compound  symmetry  method  enthalpy of formation [eV/atom]
YZr₂Rh₃  P4/mmm  r²SCAN  -0.84